r²SCAN predicts that tetragonal InO4Zn3 [I-42m] (spin-orbit: if heavy) has a logarithmic mean energy of the phonons that couple in r2SCAN, with any correction for spin-orbit coupling of 26.6 meV, a London penetration depth without defects in r2SCAN, with any correction for spin-orbit coupling of 71 nm, a coherence length without defects in r2SCAN, with any correction for spin-orbit coupling of 485 nm, a spread of the superconducting gap over the Fermi surface in r2SCAN, with any correction for spin-orbit coupling of 19 % and a product of λ and the phonons' mean square energy in r2SCAN, with any correction for spin-orbit coupling of 521 meV².
r²SCAN predicts that NbB2 [I41/amd] (spin-orbit: if heavy) has a logarithmic mean energy of the phonons that couple in r2SCAN, with any correction for spin-orbit coupling of 35.1 meV, a London penetration depth without defects in r2SCAN, with any correction for spin-orbit coupling of 31 nm, a coherence length without defects in r2SCAN, with any correction for spin-orbit coupling of 74 nm, a spread of the superconducting gap over the Fermi surface in r2SCAN, with any correction for spin-orbit coupling of 29 % and a product of λ and the phonons' mean square energy in r2SCAN, with any correction for spin-orbit coupling of 1545 meV².
r²SCAN predicts that cubic O8Sc7 [Fm-3m] (spin-orbit: if heavy) has a logarithmic mean energy of the phonons that couple in r2SCAN, with any correction for spin-orbit coupling of 32.6 meV, a London penetration depth without defects in r2SCAN, with any correction for spin-orbit coupling of 53 nm, a coherence length without defects of 120 nm, a spread of the superconducting gap over the Fermi surface in r2SCAN, with any correction for spin-orbit coupling of 35 % and a product of λ and the phonons' mean square energy in r2SCAN, with any correction for spin-orbit coupling of 753 meV².
r²SCAN gives rhombohedral Ba2CuNi2 [R-3m] (spin-orbit: if heavy) a logarithmic mean energy of the phonons that couple in r2SCAN, with any correction for spin-orbit coupling of 7.7 meV and a product of λ and the phonons' mean square energy of 27 meV².
r²SCAN gives rock-salt AlP [Fm-3m] (spin-orbit: if heavy) a logarithmic mean energy of the phonons that couple in r2SCAN, with any correction for spin-orbit coupling of 19.8 meV, a London penetration depth without defects in r2SCAN, with any correction for spin-orbit coupling of 59 nm, a coherence length without defects in r2SCAN, with any correction for spin-orbit coupling of 43 nm, a spread of the superconducting gap over the Fermi surface in r2SCAN, with any correction for spin-orbit coupling of 41 %, a product of λ and the phonons' mean square energy in r2SCAN, with any correction for spin-orbit coupling of 534 meV² and a depairing current density without defects of 68 MA/cm².
r²SCAN predicts that hexagonal CMo2N3Ti2 [P63/mmc] (spin-orbit: if heavy) has a logarithmic mean energy of the phonons that couple in r2SCAN, with any correction for spin-orbit coupling of 35.7 meV, a London penetration depth without defects in r2SCAN, with any correction for spin-orbit coupling of 63 nm, a coherence length without defects in r2SCAN, with any correction for spin-orbit coupling of 290 nm, a spread of the superconducting gap over the Fermi surface in r2SCAN, with any correction for spin-orbit coupling of 151 % and a product of λ and the phonons' mean square energy in r2SCAN, with any correction for spin-orbit coupling of 846 meV².
r²SCAN gives Pd2B [Pnnm] (spin-orbit: if heavy) a logarithmic mean energy of the phonons that couple in r2SCAN, with any correction for spin-orbit coupling of 13.9 meV and a product of λ and the phonons' mean square energy in r2SCAN, with any correction for spin-orbit coupling of 248 meV².
r²SCAN predicts that tetragonal Ga8Rh [I4/mcm] (spin-orbit: if heavy) has a logarithmic mean energy of the phonons that couple in r2SCAN, with any correction for spin-orbit coupling of 8.5 meV, a London penetration depth without defects in r2SCAN, with any correction for spin-orbit coupling of 59 nm, a coherence length without defects in r2SCAN, with any correction for spin-orbit coupling of 92 nm, a spread of the superconducting gap over the Fermi surface in r2SCAN, with any correction for spin-orbit coupling of 36 % and a product of λ and the phonons' mean square energy in r2SCAN, with any correction for spin-orbit coupling of 143 meV².